{"formula": "Ag2InAlTe4", "sg": "I-4", "xc": "derived from AMSET without the carriers' screening of phonons (r2SCAN's bands fitted to HSE06's, with spin-orbit coupling), and from the phonons' Boltzmann equation (r2SCAN+rVV10)", "peak figure of merit with electrons at 300 K for the calculated lattice": 0.087}
{"formula": "OsSbTe", "sg": "P21/c", "xc": "derived from AMSET without the carriers' screening of phonons (r2SCAN's bands fitted to HSE06's, with spin-orbit coupling), and from the phonons' Boltzmann equation (r2SCAN+rVV10)", "peak figure of merit with electrons at 300 K for the calculated lattice": 0.0078}
{"formula": "Be4Te3Se", "sg": "P-43m", "case": "temperature: 300, bands: hse06, carriers: electrons, doping: 19", "xc": "derived from AMSET without the carriers' screening of phonons (r2SCAN's bands fitted to HSE06's, with spin-orbit coupling), and from the phonons' Boltzmann equation (r2SCAN+rVV10)", "peak figure of merit with electrons at 300 K for the calculated lattice": 0.01}
{"formula": "Bi2TeS2", "sg": "R-3m", "xc": "derived from AMSET without the carriers' screening of phonons (r2SCAN's bands fitted to HSE06's, with spin-orbit coupling), and from the phonons' Boltzmann equation (r2SCAN+rVV10)", "peak figure of merit with electrons at 300 K for the calculated lattice": 0.0578}